First-principles data

| Compound | Symmetry | Theory | Average on-site force constant of Ca [N/m] | Average on-site force constant of Mo [N/m] | Average on-site force constant of O [N/m] |
|---|---|---|---|---|---|
| CaMoO3 (calcium molybdenum oxide) | P2_1/c | r²SCAN+U | 115 | 433 | 189 |